amorphous Si0.67Al0.33O1.83 | r2SCAN (remark: a learned potential made the glass) | DC dielectric constant 4.54
amorphous La0.39Sc0.39Hf0.22O1.61 | r2SCAN (remark: a learned potential made the glass) | DC dielectric constant 21.9
amorphous In0.47Zn0.26Sn0.17Zr0.1O1.5 | r2SCAN (remark: a learned potential made the glass) | DC dielectric constant 17.6
amorphous SnInGaOx (Sn:In:Ga = 43:33:24) | r2SCAN (remark: a learned potential made the glass) | DC dielectric constant 15.4
amorphous Sn0.52Hf0.2Ga0.14W0.14O2.07 | r2SCAN (remark: a learned potential made the glass) | DC dielectric constant 14.0
amorphous La0.46Hf0.21Y0.18Si0.15O1.68 | r2SCAN (remark: a learned potential made the glass) | DC dielectric constant 19.5
amorphous SnZnInOx (Sn:Zn:In = 58:35:7) | r2SCAN (remark: a learned potential made the glass) | DC dielectric constant 14.8
amorphous Ti62Ge27Zr11 oxide | r2SCAN (remark: a learned potential made the glass) | DC dielectric constant 21.1
amorphous InGaSnOx (In:Ga:Sn = 51:31:18) | r2SCAN (remark: a learned potential made the glass) | DC dielectric constant 16.7
amorphous Ti0.61Hf0.19Nb0.15Ga0.05O2.05 | r2SCAN (remark: a learned potential made the glass) | DC dielectric constant 29.8
amorphous aluminum zirconium hafnium oxynitride (Al0.65Zr0.27Hf0.08O0.752N0.615) | r2SCAN (remark: a learned potential made the glass) | DC dielectric constant 14.0
amorphous Si73Al27 oxide | r2SCAN (remark: a learned potential made the glass) | DC dielectric constant 4.65